Simulation summary

According to isotropic Eliashberg theory in r²SCAN, Mo<sub>2</sub>ScLuC<sub>4</sub> (P-3m1) has a r2SCAN superconducting transition temperature from isotropic Eliashberg theory of 31.6 K.

At the DFT (r2SCAN) level, PoO<sub>2</sub> (Pbca) shows a density ρ of 8.83 g cm⁻³, an energy relative to the most stable decomposition products of -141 meV per atom and a cohesion energy of 3.71 eV/atom. Measurements on PoO2 (cubic, Fm-3m) find a density of 8.9 g/cm³ (298 K).